Simulation summary

- amorphous Ga-Zn-O with Ga:Zn = 1:5, O atom (neighbours Zn at 1.83 Å (which has 3 O), Zn at 1.89 Å (5 O), Zn at 1.94 Å (4 O); 3.22 Å from the defect) at an O vacancy (charge +2; the missing O was bonded to 4 Zn; nearest metals Zn at 2.3 Å, Zn at 2.7 Å, Zn at 2.8 Å, Zn at 3.4 Å and Zn at 3.7 Å): r2SCAN ΔSCF (remark: not checked against measurements; a learned potential made the glass; without the cell's charged background, about 0.2 eV higher per unit of positive charge) O 1s core-level shift (CLS) from the mean O binding energy in the pristine film -0.85 eV
- amorphous In-Ga-Zn-O (In:Ga:Zn = 1:3:2), O atom (neighbours Ga at 1.85 Å (which has 4 O), Ga at 1.88 Å (4 O), In at 2.12 Å (5 O); 3.12 Å from the defect) at an O vacancy (charge +2; the missing O was bonded to 1 In and 2 Ga; nearest metals Ga at 2.2 Å, In at 2.6 Å, Ga at 3.0 Å, Zn at 3.4 Å and In at 3.5 Å): LAK ΔSCF on r2SCAN geometries (remark: not checked against measurements; a learned potential made the glass; includes a lasting rearrangement of the glass; without the cell's charged background, about 0.2 eV higher per unit of positive charge) O 1s core-level shift (CLS) from the mean O binding energy in the pristine film 0.32 eV
- amorphous InGaZnO4 (cooled at 270 K/ps), O atom (of a hydroxyl; neighbours Ga at 1.90 Å (which has 4 O), In at 2.30 Å (6 O); H at 0.971 Å; 0.97 Å from the defect) at interstitial H (charge -1; as a hydroxyl; nearest metals Ga at 2.4 Å, In at 2.6 Å, In at 2.6 Å, Zn at 3.0 Å and Ga at 3.2 Å): r2SCAN ΔSCF (remark: a learned potential made the glass; it may ionize in a larger cell; metals trap two of the electrons, and in HSE06 such forms are almost never as stable as charge +1; includes a lasting rearrangement of the glass; without the cell's charged background, about 0.2 eV higher per unit of positive charge) O 1s core-level shift (CLS) from the mean O binding energy in the pristine film 1.56 eV
- bare NiAl(110), O atom (bonded to N, and to Al of the surface) of intact adsorbed N2O, coverage 1.08 per nm²: PBEsol ΔSCF on r2SCAN+rVV10 geometries (remark: not checked against measurements; at best metastable, as a reacted form is lower) O 1s binding energy shift relative to O bonded to N in gas-phase N2O (work function of the adsorbate-free surface added) -6.27 eV